First-principles data

* Fe [No. 139], (001) biaxial strain, ε$_{∥}$ = +2.4%, ε$_{⊥}$ = 0: DFT (LDA) net magnetic moment μ 0.00 Bohr magnetons per atom [observed: Fe (bct, I4/mmm): saturation moment per atom = 2.2 μB (40 K, 0.8 nm film on MgO(001), Au capped, polarised neutron reflection)]
* MoVSe$_{4}$ [No. 187]: rev-vdW-DF2 net magnetic moment μ 0.14 Bohr magnetons per atom
* SmTiO$_{2}$S [No. 123]: DFT-PBE net magnetic moment μ 1.15 Bohr magnetons per atom
* NiVO$_{3}$F$_{2}$ [No. 63]: PBE+U net magnetic moment μ 0.43 Bohr magnetons per atom
* Fe3Co2Ni [P4/mmm], +3% biaxial strain in the (001) plane: DFT-PBE net magnetic moment μ 2.04 Bohr magnetons per atom
* Mn$_{8}$CoNiO$_{10}$ [No. 1]: PBE+U net magnetic moment μ 0.25 Bohr magnetons per atom
* PtNi [R-3m]: WC net magnetic moment μ 0.50 Bohr magnetons per atom [observed: PtNi (disordered, Fm-3m): saturation moment per atom = 0.25 μB (disordered, vibrating sample magnetometer)]
* FePb$_{2}$TaO$_{6}$ [No. 53]: rSCAN (remark: not the ground state) net magnetic moment μ 0.48 Bohr magnetons per atom
* Sr$_{2}$CoTeO$_{6}$ [No. 87]: DFT-HSE06 net magnetic moment μ 0.30 Bohr magnetons per atom
* MnFeNi$_{6}$ [No. 123]: DFT (LDA) net magnetic moment μ 1.16 Bohr magnetons per atom
* NiPS$_{3}$ [No. 12], -0.75% equibiaxial strain in (001): r2SCAN+rVV10 net magnetic moment μ 0.00 Bohr magnetons per atom
* Cr$_{2}$TiS$_{4}$ [No. 12], ε_[001] = +1%, uniaxial: DFT-PBEsol net magnetic moment μ 0.84 Bohr magnetons per atom
* MgNi$_{3}$Zn$_{3}$O$_{8}$ [No. 166]: DFT-r2SCAN net magnetic moment μ 0.27 Bohr magnetons per atom
* VW$_{2}$NbS$_{8}$ [No. 25], -1.6% equibiaxial strain in (010): r2SCAN+D3(BJ)-ATM net magnetic moment μ 0.15 Bohr magnetons per atom
* CoPtNi$_{2}$ [No. 12]: DFT-PBEsol net magnetic moment μ 0.87 Bohr magnetons per atom
* cubic perovskite LaFeO$_{3}$, P = 6 GPa: revPBE (remark: doubtful) net magnetic moment μ 0.60 Bohr magnetons per atom [observed: LaFeO3 (orthorhombic perovskite, Pnma) at ambient pressure: saturation moment per atom = 0.0088 μB (single crystal, in a saturating field, weak ferromagnetic moment of canted antiferromagnet, bulk)]
* Co$_{3}$Fe [No. 221]: DFT (LDA) net magnetic moment μ 1.59 Bohr magnetons per atom
* β-Mn$_{2}$V$_{2}$O$_{7}$, +1% equibiaxial strain in (100): DFT-PBE net magnetic moment μ 0.91 Bohr magnetons per atom
* Pr$_{2}$O$_{3}$ [No. 164]: MS2 net magnetic moment μ 0.80 Bohr magnetons per atom
* Mn2AlB2 MAB phase [Cmmm]: DFT-PBE net magnetic moment μ 0.15 Bohr magnetons per atom
* SrMn$_{2}$Al$_{2}$O$_{7}$ [No. 15]: PBE+U net magnetic moment μ 0.67 Bohr magnetons per atom
* Cr2Se3 [R-3]: DFT (LDA) net magnetic moment μ 0.00 Bohr magnetons per atom
* CoMn [No. 166]: DFT-PBEsol (remark: doubtful) net magnetic moment μ 0.17 Bohr magnetons per atom
* LiMn4O8 [R-3m]: DFT-PBE net magnetic moment μ 0.85 Bohr magnetons per atom